PtAg$_2$Hg$_2$Cu$_3$ (Pmmm, No. 47) | LDA (remark: doubtful: it includes the strain energy of another functional's geometry) | enthalpy of mixing ΔH$_{mix}$ from the Pmmm end members PtHg$_4$Cu$_3$ and PtAg$_4$Cu$_3$ -26.80 meV atom⁻¹